Calculated properties

Ca2Ag12Ga5 [R-3m] | DFT-r2SCAN | ε1 at 633 nm: -19 | ε″(633 nm): 14
BaCaLa2Pt [P4/mmm] | DFT-r2SCAN | ε1 at 633 nm: -4.0 | ε″(633 nm): 15
CaYCu2 [P4/mmm] | DFT-r2SCAN | ε1 at 633 nm: -3.1 | ε″(633 nm): 6.4
SrPtGe [P213] | DFT-r2SCAN | ε1 at 633 nm: 1.3 | ε″(633 nm): 18